Computed values

We ran PBE on rhombohedral Ru$_{3}$Co$_{2}$Ga$_{5}$ (R$\bar{3}$m) (biaxially strained by +3% in the (0001) plane) and found that its strain along the (0001) plane normal is -2.038 %.
When rhombohedral Zr$_{5}$AsPTe$_{4}$ (R3m) (biaxially strained by -1% in the (0001) plane) is calculated with PBE+D3(BJ), the strain along the (0001) plane normal is 0.889 %.
We ran r2SCAN+D3(BJ) on gamma-GaSe (R3m) (-1.2% biaxial strain in the (0001) plane) and found that its strain along the (0001) plane normal is 0.658 %.
We ran rev-vdW-DF2 on trigonal ordered MoSe$_{0.5}$S$_{1.5}$ (P3m1) (biaxially strained by +0.8% in the (0001) plane) and found that its strain along the (0001) plane normal is -0.341 %.
We ran PBE on ZrTaCN (R3m) (+1.5% biaxial strain in the (0001) plane) and found that its strain along the (0001) plane normal is -1.119 %.
When trigonal CrFeAs$_{2}$ (P$\bar{3}$m1) (biaxially strained by +1% in the (0001) plane) is calculated with PBE, the strain along the (0001) plane normal is -0.777 %.
We ran r2SCAN on rhombohedral TiTaNb$_{2}$Co$_{8}$ (R3m) (biaxially strained by -1.5% in the (0001) plane) and found that its strain along the (0001) plane normal is 1.078 %.
We ran LDA on AuGaTe2 (P3m1) (+2% biaxial strain in the (0001) plane) and found that its strain along the (0001) plane normal is -1.538 %.
When Ti3C2Ge (P63/mmc) (-0.75% biaxial strain in the (0001) plane) is calculated with PBEsol, the strain along the (0001) plane normal is 0.425 %.
When trigonal CaV$_{2}$As$_{2}$ (P$\bar{3}$m1) (biaxially strained by +0.75% in the (0001) plane) is calculated with PBE, the strain along the (0001) plane normal is -0.469 %.
We ran PBE on rhombohedral MnFe$_{2}$Ge (R$\bar{3}$m) (biaxially strained by +3% in the (0001) plane) (remark: doubtful) and found that its strain along the (0001) plane normal is -1.526 %.
We ran PBEsol on trigonal Mg$_{2}$Zn$_{2}$SSe$_{3}$ (P3m1) (biaxially strained by +1% in the (0001) plane) and found that its strain along the (0001) plane normal is -0.777 %.